hydroxylated (101) face of α-cristobalite SiO2 with 4.9 OH nm⁻² present as single silanols, band of the O-H stretch of hydrogen-bonded OH bonded to Si (the higher in wavenumber of 2 such; one mode per cell) at the reacting site after the step Hf-O-H* + GaMe3 → Hf-O-GaMe2* + CH4 (earlier: HfCl4 binds at O-H and loses Cl as HCl, then H2O replaces the grafted group's Cl with OH, releasing HCl (three times)), 1.6 nm² cell
functional: r2SCAN+rVV10
remark: not checked against measurements; the product may have lower forms
infrared band strength per cell for out-of-plane polarisation: 180 km/mol

AlN(10-10) slab with a single H adsorbed on every top-layer N and a single NH2 on every top-layer Al, band of the rock of CH3 bonded to N (mixed with the rock of CH3 bonded to C; the lower in wavenumber of 2 such; 4 modes per cell) at the reacting site after the step N-H* + Hf(NEtMe)4 → N-Hf(NEtMe)3* + HNEtMe, 0.9 nm² cell
functional: GGA-PBEsol
remark: not checked against measurements; the product may have lower forms; rough, from few k-points
in-plane IR intensity per cell (x + y): 22 km/mol

(0001) face of beta-Si3N4 carrying 6.0 NH2 sites and 6.0 NH sites per nm², band of the antisymmetric Si-N stretch of NH bonded to two Si (one mode per cell) at the reacting site after the step N-H* + Si(nPr)(OMe)3 → N-Si(nPr)(OMe)2* + MeOH, 1.5 nm² cell
functional: GGA-PBEsol
remark: not checked against measurements; the product may have lower forms
infrared band strength per cell for out-of-plane polarisation: 73 km/mol

clean Mo(110) surface, band of the rock of CH3 bonded to N (the 2nd highest in wavenumber of 4 such; one mode per cell) at the reacting site before the step NMe2* + H* → HNMe2 (earlier: HNMe2 dissociates at a bond to H), 1.1 nm² cell
functional: r2SCAN+rVV10
remark: not checked against measurements
infrared band strength per cell for out-of-plane polarisation: 0.0 km/mol

clean Ru(0001) surface, band of the skeletal bend at W bonded to five F and three Ru (mixed with the Ru-F stretch of F bonded to Ru and W; the lower in wavenumber of 2 such; one mode per cell) at the reacting site before the step WF5* → WF4* + F* (earlier: WF6 dissociates at its bond to F), 1.0 nm² cell
functional: rev-vdW-DF2
remark: not checked against measurements
infrared band strength per cell for out-of-plane polarisation: 1.5 km/mol

hydroxylated α-Al2O3(1-102), with 4.1 terminal OH and 4.1 bridging OH per nm², band of the bend of OH bonded to three Al (the 2nd highest in wavenumber of 4 such; one mode per cell) at the reacting site after the step O-H* + HfCl4 → O-HfCl3* + HCl, 1.2 nm² cell
functional: rev-vdW-DF2
remark: not checked against measurements; the product may have lower forms
infrared band strength per cell for out-of-plane polarisation: 6.3 km/mol

a-InGaZnO4 with 6.9 surface OH sites per nm², band of the Ga-O stretch of O bonded to Ga and Si (one mode per cell) at the reacting site before the step O-H* + O-SiH2(NHtBu)* → (O)2SiH2* + tBuNH2 (earlier: SiH2(NHtBu)2 binds at O-H and loses NHtBu as tBuNH2), 1.2 nm² cell
functional: GGA-PBEsol
remark: not checked against measurements; one small patch, and a learned potential made the glass; rough, from few k-points
in-plane IR intensity per cell (x + y): 53 km/mol

adsorbate-free Si(100) with tilted dimers in a p(2×2) arrangement, band of the C-C stretch of CH3 bonded to C (mixed with the N-C stretch of CH2 bonded to C and N; N-C stretch of CH3 bonded to N; the 2nd highest in wavenumber of 3 such; one mode per cell) at the reacting site after the step Hf(NEtMe)4 → Hf(NEtMe)3* + NEtMe*, 1.2 nm² cell
functional: r2SCAN+rVV10
remark: not checked against measurements; the product may have lower forms
infrared band strength per cell for out-of-plane polarisation: 6.2 km/mol

clean W(110) surface, band of the Si-C stretch of CH3 bonded to Si (one mode per cell) at the reacting site after the step SiMe3(NMe2) → SiMe3* + NMe2*, 1.1 nm² cell
functional: r2SCAN+rVV10
remark: not checked against measurements; the product may have lower forms
infrared band strength per cell for out-of-plane polarisation: 1.6 km/mol

hydroxylated monoclinic HfO2(-111), with 2.3 terminal OH and 2.3 bridging OH per nm², band of the bend of OH bonded to two Hf (the higher in wavenumber of 2 such; one mode per cell) at the reacting site after the step O-H* + MoF6 → O-MoF5* + HF, 1.3 nm² cell
functional: rev-vdW-DF2
remark: not checked against measurements; other bonds also changed, which the equation doesn't show; the product may have lower forms
infrared band strength per cell for out-of-plane polarisation: 1.7 km/mol

clean Cu(111) surface, band of the antisymmetric Cu-O stretch of O bonded to three Cu (2 modes per cell) at the reacting site after the step RuO4 → RuO3* + O*, 0.9 nm² cell
functional: r2SCAN+rVV10
remark: not checked against measurements; the product may have lower forms
infrared band strength per cell for out-of-plane polarisation: 0.0 km/mol

H–Ge(100)(2×1) with one Ge–H bond per dimer atom, band of the C-H stretch of CH3 bonded to N (the higher in wavenumber of 2 such; one mode per cell) at the reacting site after the step Ge-H* + Hf(NEtMe)4 → Ge-NEtMe* + HfH(NEtMe)3, 1.3 nm² cell
functional: GGA-PBEsol
remark: not checked against measurements; the product may have lower forms
infrared band strength per cell for out-of-plane polarisation: 21 km/mol

Si0.5Ge0.5(100) surface with OH on the dimer Si and H on the dimer Ge, in a zigzag pattern along each row, band of the umbrella of CH3 bonded to Si (3 modes per cell) at the reacting site after the step O-H* + SiMe3(NMe2) → O-SiMe3* + HNMe2, 1.2 nm² cell
functional: rev-vdW-DF2
remark: not checked against measurements; one random arrangement of the alloy; the product may have lower forms
infrared band strength per cell for out-of-plane polarisation: 28 km/mol

bare Ir(111), band of the antisymmetric N-C stretch of CH3 bonded to N (mixed with the rock of CH3 bonded to N; the lower in wavenumber of 2 such; one mode per cell) at the reacting site before the step SiMe3* → SiMe2* + Me* (earlier: SiMe3(NMe2) dissociates at its bond to NMe2), 1.0 nm² cell
functional: rev-vdW-DF2
remark: not checked against measurements
infrared band strength per cell for out-of-plane polarisation: 0.0 km/mol